SrMg2As2 in P-3m1 by HSE06's gap, shifted by Allen-Heine-Cardona theory (PBEsol) and a learned potential's expansion (of a structure that only it relaxed) => calculated bandgap energy E_g at room temperature 1.86 eV
CsCl-type CsI in Pm-3m by HSE06's gap, shifted by Allen-Heine-Cardona theory (PBEsol) and a learned potential's expansion (of a structure that only it relaxed) => calculated bandgap energy E_g at room temperature 4.45 eV [measured: band gap 6.1 eV (CsCl type)]